DFT results

Compound; Space group; Case; Method; Result
ordered Cd0.5Zn0.5Se0.5Te0.5; R3m, #160; (10-10) in-plane biaxial strain of -1.2%; Stillinger-Weber (force field); "energy relative to the unstrained structure 2.626 meV atom⁻¹; avg. in-plane stress (+ = tension) -1.248 GPa"
GaCu3; Pm-3m, #221; -; PBE; min. optical phonon freq. at Γ (imag. as negative) 142.4 cm-1